Q: What does PBEsol ΔSCF on r2SCAN+rVV10 geometries give for a C atom (in C2H3O2; bonded to 2 O and C) of reacted acetic acid (split into C2H3O2 (on Y) and H (on O)) on bixbyite Y2O3 exposing an adsorbate-free (111) plane (adsorbate coverage of 0.52 per nm²) (remark: its lab check passed, but had no case like this; other products may be lower; less sure, as electrons probably drifted into a level that the hole pulls down)?
A: The C 1s XPS peak position on a binding-energy scale zeroed at the adsorbate-free surface's vacuum level and calibrated with one measured line is 293.38 eV.

Task: estimate the PBEsol ΔSCF on r2SCAN+rVV10 geometries result for a C atom (bonded to H, 2 C and Ru; one of 9 alike) of intact adsorbed RuCp2 on Ir(111), with a quarter layer of O in fcc hollows (2×2) (coverage 0.98 per nm²) (remark: its lab check passed, but had no case like this; partly dissociated, with a bond stretched by over 18%; the hole is probably overscreened in this small cell).
Answer: C 1s binding energy (referenced to the Fermi level, calibrated to one measured line) 285.22 eV

Task: estimate the HSE06 ΔSCF on r2SCAN+rVV10 geometries result for a C atom (in C8H24N4Ta; bonded to 3 H and N; one of 8 alike) of the adsorbed product of the step Ta(NMe2)5 → Ta(NMe2)4* + NMe2* on bare amorphous InGaZnO4 (coverage 0.86 per nm²) (remark: its lab check passed, but had no case like this; one small patch, and a learned potential made the glass; the product may have lower forms).
Answer: C 1s XPS peak position on a binding-energy scale zeroed at the adsorbate-free surface's vacuum level and calibrated with one measured line 291.22 eV

Q: What does r2SCAN ΔSCF on r2SCAN+rVV10 geometries give for a C atom (in C14H17Ru; bonded to H, 2 C and Ru; one of 5 alike) of the adsorbed product of the step Ru(EtCp)2 → C14H17Ru* + H* (Ru(EtCp)2 dissociates at a C-H bond of an ethyl's CH3) on pristine ruthenium (0001) substrate (adsorbate coverage of 0.99 per nm²) (remark: its lab check passed, but had no case like this; the product may have lower forms; the hole is probably overscreened in this small cell; a charge-transfer final state, so the main line may lie higher)?
A: The C 1s binding energy (referenced to the Fermi level, calibrated to one measured line) is 285.39 eV.

Q: What does r2SCAN ΔSCF on r2SCAN+rVV10 geometries give for a C atom (bonded to 3 H and C) of intact adsorbed EtOH on pristine copper (100) substrate (adsorbate coverage of 0.99 per nm²) (remark: the hole is probably overscreened in this small cell)?
A: The C 1s binding energy (referenced to the Fermi level, calibrated to one measured line) is 285.04 eV.

Q: What does PBEsol ΔSCF on r2SCAN+rVV10 geometries give for a C atom (bonded to H, 2 C and Pt, and to Si of the surface) of intact adsorbed Pt(MeCp)Me3 on uncovered (111) face of CoSi2 with a terminal silicon–cobalt–silicon trilayer (adsorbate coverage of 0.91 per nm²) (remark: its lab check passed, but had no case like this)?
A: The C 1s binding energy (referenced to the Fermi level, calibrated to one measured line) is 284.90 eV.

Task: estimate the HSE06 ΔSCF on r2SCAN+rVV10 geometries result for a C atom (in C2H6N; bonded to 3 H and N; C-N 1.44 Å) of the adsorbed product of the step Hf(NMe2)4 → Hf(NMe2)3* + NMe2* on AlN(10-10) (clean surface) (adsorbate coverage of 1.08 per nm²) (remark: its lab check passed, but had no case like this; the product may have lower forms).
Answer: C 1s XPS peak position on a binding-energy scale zeroed at the adsorbate-free surface's vacuum level and calibrated with one measured line 290.45 eV

Q: What does r2SCAN ΔSCF on r2SCAN+rVV10 geometries give for a C atom (in a molecule with no bond to the surface; bonded to H and 2 O) of intact adsorbed HCOOH on hydroxylated α-Al2O3(0001) slab carrying 15.3 bridging OH groups per square nanometer of surface (adsorbate coverage of 0.73 per nm²) (remark: less sure, as electrons probably drifted into a level that the hole pulls down)?
A: The C 1s XPS peak position on a binding-energy scale zeroed at the adsorbate-free surface's vacuum level and calibrated with one measured line is 293.68 eV.

Q: What does PBEsol ΔSCF on r2SCAN+rVV10 geometries give for a C atom (in C3H9Si; bonded to 3 H and Si; one of 3 alike) of reacted SiHMe3 (split into C3H9Si (on O) and H (on Mo)) on Mo(110)-(2×1) with 0.5 ML of O in threefold hollow sites (adsorbate coverage of 0.89 per nm²) (remark: its lab check passed, but had no case like this; other products may be lower)?
A: The C 1s binding energy (referenced to the Fermi level, calibrated to one measured line) is 284.11 eV.

Task: estimate the PBEsol ΔSCF on r2SCAN+rVV10 geometries result for a C atom (in C6H19HfN4; bonded to 3 H and C; one of 2 alike) of the adsorbed product of the step N-Hf(NEtMe)3* + N2H4 → N-Hf(NEtMe)2(NHNH2)* + HNEtMe (earlier: Hf(NEtMe)4 binds at N-H and loses NEtMe as HNEtMe) on β-Si3N4(0001) with 6.0 NH2 and 6.0 NH per nm² (coverage 0.67 per nm²) (remark: its lab check passed, but had no case like this; the product may have lower forms).
Answer: C 1s XPS peak position on a binding-energy scale zeroed at the adsorbate-free surface's vacuum level and calibrated with one measured line 288.61 eV

Task: estimate the HSE06 ΔSCF on r2SCAN+rVV10 geometries result for a C atom (bonded to 2 H, C and Ru) of intact adsorbed (2,4-dimethylpentadienyl)(ethylcyclopentadienyl)ruthenium on dried amorphous SiO2, with strained, exposed Si and 1.4 free OH per nm² (coverage 0.69 per nm²) (remark: its lab check passed, but had no case like this; one small patch, and a learned potential made the glass; the surface is metastable, as it has a lower form).
Answer: C 1s XPS peak position on a binding-energy scale zeroed at the adsorbate-free surface's vacuum level and calibrated with one measured line 290.51 eV

Q: What does RPBE ΔSCF on r2SCAN+rVV10 geometries give for a C atom (in C8H13Pt; bonded to H, 2 C and Pt) of reacted Pt(MeCp)Me3 (split into C8H13Pt (on W) and CH3 (on W)) on pristine tungsten (110) substrate (adsorbate coverage of 0.88 per nm²) (remark: its lab check passed, but had no case like this; other products may be lower)?
A: The C 1s binding energy (referenced to the Fermi level, calibrated to one measured line) is 284.37 eV.

Q: What does r2SCAN ΔSCF on r2SCAN+rVV10 geometries give for a C atom (bonded to H, C and N, and to Si of the surface) of intact adsorbed pyridine on pristine (001) facet of C54-type TiSi2 (adsorbate coverage of 0.64 per nm²) (remark: its lab check passed, but had no case like this; the thin slab distorts; the surface is metastable, as it has a lower form)?
A: The C 1s binding energy (referenced to the Fermi level, calibrated to one measured line) is 284.97 eV.

Q: What does PBEsol ΔSCF on r2SCAN+rVV10 geometries give for a C atom (bonded to H and C, and to Si of the surface; one of 2 alike) of intact adsorbed C2H2 on bare Si(100) in the p(2×2) buckled-dimer reconstruction (adsorbate coverage of 0.85 per nm²) (remark: less sure, as electrons probably drifted into a level that the hole pulls down)?
A: The C 1s XPS peak position on a binding-energy scale zeroed at the adsorbate-free surface's vacuum level and calibrated with one measured line is 288.85 eV.

Q: What does HSE06 ΔSCF on r2SCAN+rVV10 geometries give for a C atom (bonded to H, 2 C and Mo; one of 12 alike) of gaseous bis(benzene)molybdenum (Mo(C6H6)2) (isolated molecule) (remark: its lab check passed, but lacked some of these elements)?
A: The C 1s ionization potential (IP, relative to vacuum, aligned to one experimental line) is 290.00 eV and the XPS chemical shift of C 1s vs. C bonded to 4 H in CH4(g) is -0.84 eV.

Task: estimate the PBEsol ΔSCF on r2SCAN+rVV10 geometries result for a C atom (bonded to H, 2 C and Ru, and to Ru of the surface; one of 2 alike) of intact adsorbed (benzene)(1,3-cyclohexadiene)ruthenium on bare RuAl(110) (coverage 1.00 per nm²) (remark: its lab check passed, but had no case like this; partly dissociated, with a bond stretched by over 18%; at best metastable, as a reacted form is lower).
Answer: C 1s binding energy (referenced to the Fermi level, calibrated to one measured line) 285.12 eV

Q: What does RPBE ΔSCF on r2SCAN+rVV10 geometries give for a C atom (bonded to 3 H and C; one of 2 alike) of gaseous 2,3-dimethyl-1,3-butadiene (dmbd) (isolated molecule)?
A: The C 1s ionization potential (IP, relative to vacuum, aligned to one experimental line) is 290.56 eV and the XPS chemical shift of C 1s vs. C bonded to 4 H in CH4(g) is -0.28 eV.

Q: What does PBEsol ΔSCF on r2SCAN+rVV10 geometries give for a C atom (in C2H6N; bonded to 3 H and N; one of 2 alike) of the adsorbed product of the step HfCp(NMe2)3 → Hf(C5H5)(NMe2)2* + NMe2* on HfO2(-111) (monoclinic, clean surface) (adsorbate coverage of 0.76 per nm²) (remark: its lab check passed, but had no case like this; the product may have lower forms)?
A: The C 1s XPS peak position on a binding-energy scale zeroed at the adsorbate-free surface's vacuum level and calibrated with one measured line is 289.96 eV.

Task: estimate the PBEsol ΔSCF on r2SCAN+rVV10 geometries result for a C atom (in C3H9Si; bonded to 3 H and Si; C-Si 1.91 Å) of the adsorbed product of the step SiMe3(NMe2) → SiMe3* + NMe2* on GaN(10-10) (clean surface) (adsorbate coverage of 1.01 per nm²) (remark: its lab check passed, but had no case like this; the product may have lower forms).
Answer: C 1s XPS peak position on a binding-energy scale zeroed at the adsorbate-free surface's vacuum level and calibrated with one measured line 289.36 eV

Q: What does HSE06 ΔSCF on r2SCAN+rVV10 geometries give for a C atom (in CH3; bonded to 3 H, and to Zn of the surface) of reacted GaMe3 (split into C2H6Ga (on O) and CH3 (on Zn)) on (0001) face of wurtzite-structure ZnO after hydroxylation, carrying 5.6 OH bridges per nm² (adsorbate coverage of 0.92 per nm²) (remark: its lab check passed, but had no case like this; the slab has an unscreened polarization field; the slab's own field lowers the top's lines by roughly 0.2 eV against the substrate's; other products may be lower)?
A: The C 1s XPS peak position on a binding-energy scale zeroed at the adsorbate-free surface's vacuum level and calibrated with one measured line is 286.49 eV.

Q: What does RPBE ΔSCF on r2SCAN+rVV10 geometries give for a C atom (in C9H9O3Ru; bonded to 2 H, C and Ru; C-C 1.44 Å, C-Ru 2.20 Å) of the adsorbed product of the step Ru(dmbd)(CO)3 → C9H9O3Ru* + H* (Ru(dmbd)(CO)3 dissociates at a C-H bond of one of the diene's methyls; dmbd = 2,3-dimethylbutadiene) on pristine platinum (111) substrate (adsorbate coverage of 0.94 per nm²) (remark: its lab check passed, but had no case like this; the program warned about the relaxation's electronic state; the product may have lower forms)?
A: The C 1s binding energy (referenced to the Fermi level, calibrated to one measured line) is 283.38 eV.

Task: estimate the RPBE ΔSCF on r2SCAN+rVV10 geometries result for a C atom (bonded to H, C and N; 4.3 Å above the adsorbate-free surface's top heavy atom) of intact adsorbed imidazole on TiN(100) (clean surface) (adsorbate coverage of 0.86 per nm²) (remark: its lab check passed, but had no case like this; the hole is probably overscreened in this small cell; a charge-transfer final state, so the main line may lie higher).
Answer: C 1s binding energy (referenced to the Fermi level, calibrated to one measured line) 286.42 eV

Task: estimate the HSE06 ΔSCF on r2SCAN+rVV10 geometries result for a C atom (bonded to O and 2 F) of gaseous carbonyl fluoride (COF2) (free gas-phase molecule).
Answer: C 1s ionization potential (IP, relative to vacuum, aligned to one experimental line) 299.81 eV and XPS chemical shift of C 1s vs. C bonded to 4 H in CH4(g) 8.97 eV

Task: estimate the PBEsol ΔSCF on r2SCAN+rVV10 geometries result for a C atom (bonded to 3 H and Al) of gaseous methylaluminium (AlMe) (free gas-phase molecule) (remark: its lab check passed, but lacked some of these elements).
Answer: C 1s ionization potential (IP, relative to vacuum, aligned to one experimental line) 289.48 eV and XPS chemical shift of C 1s vs. C bonded to 4 H in CH4(g) -1.36 eV